Task: estimate the optB88-vdW result for the orthorhombic V2Pt (001) surface (No. 69) (11.7 Å thick layer) (remark: doubtful: it includes the strain energy of another functional's geometry).
Answer: surface energy 3.47 J/m²

Q: What does optPBE-vdW give for SrAg4Zn (P-6m2)?
A: The density of states within about 0.4 eV of the Fermi level is 0.387 states/eV per atom.